First-principles data

- monoclinic ordered Sb2Se1.5Te1.5 (Cm), two-dimensional structure, 3 layers thick: r²SCAN+rVV10 (remark: doubtful) ionization potential 4.62 eV
- rhombohedral ordered Sn2.5Ge0.5C2(11-20) surface (R3m), film thickness 3.7 Å: LDA electron affinity (EA) 4.41 eV
- tetragonal ordered K0.5Na2.5AuO (I4/mmm): PBE shear modulus (VRH average) 21.77 GPa, E_VRH 53.84 GPa, highest zone-center phonon frequency of the computed cell 351.4 cm^-1
- LuAl3O6 (R3), neutral Al vacancy (site 2 of 3), 40-atom cell: r2SCAN average nearest-neighbor outward relaxation at the defect site 0.201 angstrom, largest displacement of a host atom 0.305 angstrom
- orthorhombic ordered Sr0.5Ca0.5CAs2 (Pmmm), La-on-Sr substitution, substituted fraction x = 1/4: r2SCAN substitution energy E_sub -0.24 eV
- rock-salt ScN(001) surface, film thickness 4.5 Å: PBE ionization potential 3.34 eV
- ZnGeS3 (R3c): PBE formation energy -0.27 eV atom⁻¹
- tetragonal ordered Sc0.5In0.5N (P4/mmm): PBE shear modulus (VRH average) 111.8 GPa, E_VRH 276.9 GPa, InN–ScN mixing energy (Fm-3m endmembers as reference) 80.35 meV/atom, Poisson's ratio (Hill) 0.238, polycrystalline longitudinal sound velocity 7.222 km/s, transverse sound velocity vt of the polycrystalline aggregate 4.235 km/s
- tetragonal BaCdPF(100) surface (P4/nmm), film thickness 13.1 Å: PBEsol electron affinity (EA) 2.51 eV
- cubic Li2PtGa(110) surface (F-43m), film thickness 6.3 Å: PBEsol work function φ 3.74 eV
- tetragonal ScTaO4 (I41md), neutral Ta-on-Sc antisite, 36-site supercell, all Δμ = 0 relative to the elemental phases: PBE ΔEf 3.95 eV
- GeC (P63/mmc), sheet, 2 layers: HSE06 calculated min. direct gap 1.833 eV